Simulation summary

unsupported 12-cation-layer (011) slab cleaved from ferroelectric o-ZrO2 (Pca21), c-axis polarization, 38 Å² cell, 3 H2O added to each surface, 1 H⁺ relocated from the positively poled to the negatively poled surface | r2SCAN+rVV10 (remark: not checked against measurements; rough, as the bare film leaves this phase) | energy change per cell on H2O uptake, relative to the bare film (negative if favourable): -8.229 eV
unsupported 8-cation-layer (011) slab cleaved from ferroelectric o-Hf0.5Zr0.5O2 (Pca21), c-axis polarization, alternating hafnium and zirconium planes, H2O uptake of 5 per 37 Å² per side | r2SCAN on r2SCAN+rVV10 geometries (remark: the same calculation in r2SCAN+rVV10 missed its lab check; includes the effect of the field from its faces' net charge; rough, as the bare film leaves this phase) | average adsorption energy E_ads per H2O molecule, referenced to the clean slab (negative if favourable): -0.939 eV
unsupported 6-cation-layer (001) slab cleaved from ferroelectric o-HfO2 (Pca21), polar axis c, with 2 × (OH⁻ added on the positive face and H⁺ added on the negative face) per 26 Å² cell, faces named by its polarization as cut | r2SCAN+rVV10 (remark: not checked against measurements; the film left that phase as it relaxed, and what it became depends on the search; rough, as the bare film leaves this phase) | total-energy change per pair of compensating surface charges, relative to the bare film, with H2O consumed (negative if favored): -2.292 eV